Simulation summary

reduced-density amorphous InGaZnO4 (ρ = 5.53 g cm⁻³), Ga atom (bonded to 4 O at 1.80 to 1.91 Å) (the lower in coupling of 2 such), pristine structure from quench run 5; r2SCAN (remark: such values missed their lab check; a learned potential made the glass); ⁷¹Ga C_Q: 18.7 MHz; quadrupolar asymmetry: 0.73